{"formula": "gas-phase reaction Pd(iPrCp)2 → Pd(iPrCp) + iPrCp", "xc": "a collision-limit estimate on r2SCAN-D4//PBE0-D3(BJ)", "remark": "not checked against measurements; a ground state's spin is unsure", "log10 of an upper bound on the high-pressure rate constant in s⁻¹ (200 °C)": -7.8, "log10 of an upper bound on the high-pressure rate constant in s⁻¹ (300 °C)": -2.8, "log10 of an upper bound on the high-pressure rate constant in s⁻¹ (400 °C)": 0.8}